First-principles data

formula	space group	case	theory	remark	result
S-decorated O vacancy near the interface of amorphous HfO2 on amorphous InGaZn4O7	-	0.6 Å into the amorphous InGaZn4O7 from interface 1	TASK	one site in one model; the glass itself may hold the carrier; the passivant doesn't stay bonded at the defect; includes a wider rearrangement of the stack; an unsure charge correction; the same calculation in HSE06 missed its lab check	thermodynamic charge-state transition energy (+6/+4) measured from the valence band top of amorphous InGaZn4O7 0.98 eV
amorphous In-Ga-O with In:Ga = 1:2	-	O atom (bonded to 1 In and 2 Ga; 2.95 Å from the defect) at an O vacancy holding one H (charge +1; as H on metal; the missing O was bonded to 1 In and 3 Ga; nearest metals Ga at 1.9 Å, Ga at 1.9 Å, Ga at 2.4 Å, In at 2.7 Å and Ga at 3.2 Å)	LAK on r2SCAN geometries	such values missed their lab check; a learned potential made the glass	¹⁷O QCC (C_Q) 5.17 MHz
amorphous In-Ga-Zn-O (In:Ga:Zn = 3:1:1)	-	In atom (bonded to 5 O; 3.46 Å from the defect) at interstitial H (charge +1; as a hydroxyl; nearest metals In at 2.6 Å, Ga at 2.7 Å, In at 2.7 Å, In at 2.8 Å and In at 2.8 Å)	r²SCAN	such values missed their lab check, which had only other elements; a learned potential made the glass	C_Q(¹¹⁵In) -174 MHz; EFG asymmetry parameter η 0.86
alpha-Al2O3	R-3c	Sc on Al's site, charge -1, spin 1/2, about C1 symmetry, nucleus: O with 4 Al at 1.85 to 1.97 Å, 3.32 Å from the atom with the most spin, mean of 2 alike	HSE06	-	p-orbital spin population in the atom's PAW sphere 0.004 electrons
α-cristobalite SiO2(101) with 4.9 single silanols per nm²	-	band of the antisymmetric deformation of CH3 bonded to Si (6 modes per cell) at the reacting site before the step O-SiMe3* + AlMe2(OiPr) → O-AlMe(OiPr)* + SiMe4 (earlier: SiMe3(NMe2) binds at O-H and loses NMe2 as HNMe2), 1.6 nm² cell	PBEsol	such values missed their lab check in r2SCAN+rVV10	intensity-weighted centroid of the harmonic frequencies 1389 cm^-1
hydroxylated monoclinic HfO2(-111), with 2.3 terminal OH and 2.3 bridging OH per nm²	-	band of the O-H stretch of weakly hydrogen-bonded OH bonded to Hf (one mode per cell) at the reacting site after the step O-H* + RuCp2 → O-Ru(C5H5)* + CpH, 1.3 nm² cell	r2SCAN+rVV10	such values missed their lab check in r2SCAN+rVV10; the product may have lower forms; rough for a hydrogen-bonded group	anharmonic vibrational frequency in the Morse approximation 3582 cm^-1
a-MgSiO3	-	one N2 molecule	transition-state theory on r2SCAN+rVV10	not checked against measurements; a learned potential made the glass; uncertain by an order of magnitude or more; a real film may be far more permeable; in some cells a lower path may be missing, or the top is approximate, as no saddle converged, or counted from a lower form of the glass, or one of the path's saddles is unconfirmed, so the barrier may be too low	decadic logarithm of the gas permeability coefficient in mol/(m s Pa), low-concentration limit, 25 °C, median of 5 model cells -67.4; decadic logarithm of the gas permeability coefficient in mol/(m s Pa), low-concentration limit, 200 °C, median of 5 model cells -48.3; decadic logarithm of the gas permeability coefficient in mol/(m s Pa), low-concentration limit, 400 °C, median of 5 model cells -38.6; decadic logarithm of the gas permeability coefficient in mol/(m s Pa), low-concentration limit, 900 °C, median of 5 model cells -28.7
Mg_i in amorphous Nb2O5	-	Fermi level at mid-gap	HSE06 on r2SCAN geometries	not checked against measurements; a learned potential made the glass	lowest-energy charge state 2 e
the reaction SiH3Cl* → SiH3* + Cl* on Si-terminated NbSi2(10-12) precovered with 5.2 I per nm²	-	1.53 nm² cell	r2SCAN+rVV10//rev-vdW-DF2	the same calculation in rev-vdW-DF2 missed its lab check on clean surfaces' barriers; the saddle has no imaginary mode on a rigid slab; the surface itself rearranges; the layer rearranges into a higher form than its reference, and a lower one may exist	activation energy from the adsorbed reactant 0.32 eV; E_a,app (from the gas-phase reactant) -0.15 eV
splitting of surface-bound SiHCl3 into surface-bound SiHCl2 and Cl on the Co/Si-terminated (100) face of CoSi already carrying 4.3 PF3 adsorbates per square nanometer	-	1.17 nm² cell	r2SCAN+rVV10//rev-vdW-DF2	the same calculation in rev-vdW-DF2 missed its lab check on clean surfaces' barriers; an adsorbed state may be short-lived; the saddle has no imaginary mode on a rigid slab; an earlier saddle may be higher; the slab's lower magnetic state isn't used	activation energy from the adsorbed reactant 1.25 eV
sinoite (disilicon dinitride oxide)	-	defect pair of a nitrogen antisite on the oxygen site and a nitrogen antisite on the oxygen site (N_O–N_O), in its lowest form at each charge	HSE06	not checked against measurements	lowest principal elastic dipole moment at charge +2 and E_F = E_v (positive sign: defect expands the lattice) 1.9 eV; elastic dipole P_mid (intermediate eigenvalue, positive for outward expansion of the crystal), charge +2, E_F = VBM 3.0 eV; P_max(q = +2, E_F = E_VBM), largest eigenvalue of the elastic dipole tensor (positive = expansion) 15.8 eV
H-doped anatase TiO2 (I41/amd) with 1.56% of the O sites substituted (9.1×10²⁰ cm⁻³)	-	periodic array of neutral dopants, at the undoped r2SCAN lattice, no spin-orbit coupling	TASK on r2SCAN geometries	the same calculation in HSE06 missed its lab check	computed doping-induced band gap change between the host-like band edges 0.099 eV
gaseous Pt(CO)3(CNMe)	-	name: tricarbonyl(methyl isocyanide)platinum	ωB97X-D3(BJ)	-	Pt Hirshfeld charge 0.11 e; Hirshfeld charge q(CO) of each carbonyl ligand -0.08 e; net Hirshfeld charge of the methyl isocyanide ligand 0.12 e
reaction SiCl4* → SiCl3* + Cl* on Si-terminated PtSi(011) (axes b < a < c) precovered with 3.8 CH3 per nm²	-	1.58 nm² cell	harmonic transition-state theory on r2SCAN+rVV10//rev-vdW-DF2	the same calculation in rev-vdW-DF2 missed its lab check on clean surfaces' barriers; the saddle is mainly another motion than the bond's breaking; may be too fast, as any rise to the separated fragments isn't counted	log10(k_f/s⁻¹) at 200 °C 7.4; log10(k_f/s⁻¹) at 300 °C 8.2; log10(k_f/s⁻¹) at 400 °C 8.8; log10 of the reactive sticking probability at 300 °C, assuming no blocking by the layer -3.7
[V(NH3)(H2O)5]2+ in water	-	octahedral, quartet	ωB97M-V/SMD//B3LYP-D4 with no outer waters	-	V–N(ammine) Wiberg bond order 0.31; min. V–O(aqua) Wiberg bond order (WBO) 0.23; largest V–O(water) Wiberg bond index 0.24
hexagonal lanthanum oxide	-	defect pair of a hafnium substitutional on lanthanum and a nitrogen substitutional on oxygen (Hf_La–N_O), charge +1, spin 1/2, on the O site with 6 La at a mean 2.73 Å, about C1 symmetry, nucleus: La with 6 O at 2.36 to 2.77 Å and 1 N at 2.65 Å, 2.65 Å from the atom with the most spin	PBEsol on HSE06 geometries	this charge is never the stable one; the isotropic part lacks core polarization	¹³⁹La isotropic hyperfine coupling constant 110 MHz; b(¹³⁹La) (A∥ = a_iso + 2b) 42.6 MHz
otherwise clean AlN(11-20)	-	reaction NH3(g) + C2H5* → NH2* + C2H6(g) (exchange with a surface group; the molecule's H atom bonds to the surface group's C atom, and the rest of the molecule stays on the surface) at a surface Al atom, a neighbouring N bears H, 1.07 nm² cell	RPBE//r2SCAN+rVV10	not checked against measurements	energy barrier relative to the adsorbed reactants 1.31 eV; E_TS relative to the separated reactants 0.16 eV
transition state in the aqueous cleavage of the Sn-O bond of Sn(CH3)(OH)2-OSn(OH)2CH3 (a cluster model of a tin-oxo resist) by acid hydrolysis with H3O⁺	-	3 further explicit waters, etchant at 1 mol/L, hydrolysis; at this point: Sn-O breaks	ωB97M-V/SMD//B3LYP-D4	-	Sn–O(leaving group) Wiberg bond index 0.05; intrinsic atomic orbital partial charge on the central tin atom 1.84 e; IAO charge q(O) of the leaving atom -0.91 e
2H-tungsten disulfide	-	defect pair of a tantalum substitutional on tungsten and the sulfur vacancy (Ta_W–V_S), 2H polytype, at the measured lattice, charge -1, atom: S with 2 W at 2.38 Å and 1 Ta at 2.41 Å, 2.4 Å from the defect	r²SCAN	-	QTAIM atomic charge of S in the ground state -0.76 e; S Bader charge variation ΔQ with respect to the perfect lattice -0.08 e
zircon-type ZrSiO4	-	zirconium vacancy (V_Zr), net spin 0 μB at charge 0 and 1 μB at charge -1, in a metastable form at charge -1	HISS	a lower electronic state was found; one charge is never the lowest (negative U); the carrier changes its orbital on the way; one vibration describes it poorly; from an extrapolated curve; such barriers missed their lab check, and real ones can be far lower	classical barrier to electron trapping by the defect in charge state 0, from configuration-coordinate curves 0.01 eV
initially bare Al(100), then modified (added F: 12.6 per nm²)	-	recoil ejection of Al from the surface, kick along the outward normal to the Al atom, which has 6 Al-F and 2 Al-Al bonds to the surface and lies 1.16 Å below the highest atom, 1.27 nm² cell at 0 K, one trajectory after a recoil of 13.11 eV	r2SCAN molecular dynamics	-	backward pull on the Al atom 5.74 fs into the trajectory 9.52 eV/Å; backward pull on the Al atom 12.86 fs into the trajectory 5.92 eV/Å; backward pull on the Al atom 20.32 fs into the trajectory 1.67 eV/Å; backward pull on the Al atom 30.25 fs into the trajectory 0.70 eV/Å; backward pull on the Al atom 40.91 fs into the trajectory 0.68 eV/Å; backward pull on the Al atom 50.21 fs into the trajectory 0.86 eV/Å
atomic fluorine occupying a subsurface interstice of aluminum/cobalt-terminated CoAl(110)	-	the most weakly bound atom of an adsorbed layer of 4.4 F atoms/nm² (3 per cell), with the others left on the surface, most stable site up to 2.15 Å deep	rev-vdW-DF2	-	height of the fluorine atom over the uppermost atoms of the pristine surface -1.39 Å; F–Al nearest-neighbour distance 1.86 Å; F–Co nearest-neighbour distance 1.93 Å; shortest distance from this fluorine atom to another fluorine atom of the layer 4.83 Å; Bader charge on F -0.95 e
α-quartz germanium dioxide	P3121, no. 152	interstitial boron atom (B_i), in the lowest form on its migration path	HSE06	depends on the cell's size; a rival form or path lies close; not checked against measurements	relaxation volume ΔV_rel of the +3 charge state, Fermi energy at the valence band edge -18.7 Å³; relaxation volume in charge state +3 with the Fermi level at the conduction band minimum 8.2 Å³
amorphous In-Ga-Zn-O (In:Ga:Zn = 1:3:2)	-	O atom (bonded to 1 Ga and 3 Zn; 3.99 Å from the defect) at an O vacancy (charge 0; the missing O was bonded to 1 In and 2 Ga; nearest metals Ga at 1.8 Å, In at 1.8 Å, Ga at 2.8 Å, Ga at 3.3 Å and Zn at 3.3 Å)	r²SCAN	such values missed their lab check; a learned potential made the glass	¹⁷O QCC (C_Q) 3.03 MHz; EFG asymmetry parameter η 0.29